Simulation summary

Crystal & Symmetry & Method & Formation energy from the elements [eV/atom] & experimental value \\
\hline
Rh2O3(III) & - & r²SCAN & -0.89 & Rh2O3 (phase not stated): formation enthalpy -383 kJ/mol (298 K) \\
FePd3Pt12 & P4/mmm, tetragonal & r²SCAN & -0.11 & - \\
BaSn2Te3 & C2/c, monoclinic & r²SCAN+rVV10 & -0.83 & - \\
Rb6Be8O11 & P-1 & r²SCAN & -2.36 & - \\
cubic Cr3B7O13Cl boracite & - & r²SCAN+U & -2.48 & - \\
Sc3PdZn3Ge2 & P-62m, hexagonal & r²SCAN & -0.77 & - \\
CePtGa & Pnma, orthorhombic & r²SCAN & -1.11 & - \\
Na2MnCl4 & Cmmm, orthorhombic & r²SCAN+U+rVV10 & -1.90 & - \\
YHfRh2 & P4/mmm, tetragonal & r²SCAN & -0.91 & - \\
Y3Co11B4 & P6/mmm, hexagonal & r²SCAN & -0.28 & - \\
Na2Ag3Br8 & C2/m, monoclinic & r²SCAN+rVV10 & -0.71 & - \\
Rb2LiDyBr6 & Fm-3m, cubic & r²SCAN+rVV10 & -2.03 & - \\
Sr2Pd2Pt & Immm, orthorhombic & r²SCAN & -0.72 & - \\
SrAuScSe3 & Cmcm, orthorhombic & r²SCAN & -1.54 & - \\
La2Ni3AuGe4 & P-4m2, tetragonal & r²SCAN & -0.69 & - \\
Y3NTe3 & Pnma, orthorhombic & r²SCAN+rVV10 & -1.75 & - \\
Eu5Mn2O12 & C2/m, monoclinic & r²SCAN & -2.77 & - \\
VPd9Al2 & P4/mmm & r²SCAN & -0.51 & - \\
Rb2FeNpO6 & Fm-3m, cubic & r²SCAN+U & -2.28 & - \\
BiReO4 & Cmcm & r²SCAN & -1.58 & - \\
Ca2RhIn3 & P63/mmc, hexagonal & r²SCAN & -0.58 & - \\
Sr2Pd2Zn15 & R-3m, rhombohedral & r²SCAN & -0.29 & - \\
CaThRh4 & F-43m & r²SCAN & -0.68 & - \\
Cs2SnICl3 & I4mm, tetragonal & r²SCAN+rVV10 & -1.73 & - \\